Computed values

magnesium germanium diarsenide in I-42d, (1 0 2) face; r²SCAN (remark: on (102), next to As and Ge); r2SCAN dissociative adsorption energy of H2 (adjacent fragments): -0.84 eV
Bi2FeAlO6 in Pc; r²SCAN (remark: with spin-orbit coupling); ΔE vs. competing phases: 42 meV per atom
Ta2Te3 in C2/m; r2SCAN+rVV10; interlayer sliding barrier: 2.13 meV/Å^2; interlayer sliding barrier (at the harder gap if there are two): 2.13 meV/Å^2
GaTi8Nb8Sb7O48 in P1; r2SCANh; net spin moment: 0.00 μB/atom